{"formula": "La2NaSe3", "sg": "P-3m1", "xc": "SCAN", "density of states within about 0.2 eV of the Fermi level [states/eV per atom]": 0.310}
{"formula": "AlAuTa2", "sg": "I4/mmm", "xc": "LDA", "volume [Å³/atom]": 16.2}